compound  system  theory  remark  result
SiO2(101) (α-cristobalite, single SiOH: 4.9 nm⁻²)  C atom (in C5HCuF6O2; bonded to O and 2 C; one of 2 alike) of the adsorbed product of the step O-H* + Cu(hfac)2 → O-Cu(hfac)* + Hhfac, coverage = 0.61/nm2  HSE06 ΔSCF on r²SCAN+rVV10 geometries  not checked against measurements; the product may have lower forms; less sure, as electrons probably drifted into a level that the hole pulls down  C 1s CLS relative to C coordinated to 4 H in an isolated CH4 molecule 3.32 eV
adsorbate-free Mo (110) facet  C atom (in C2H6N; bonded to 3 H and N; one of 2 alike) of reacted Ta(NMe2)5 (split into C8H24N4Ta (on Mo) and C2H6N (on Mo)), coverage = 0.89/nm2  r²SCAN ΔSCF on r²SCAN+rVV10 geometries  not checked against measurements; other products may be lower  C 1s XPS chemical shift vs. C bonded to 3 H and N in gas-phase Ta[N(CH3)2]5 (adsorbate-free surface work function added) -0.60 eV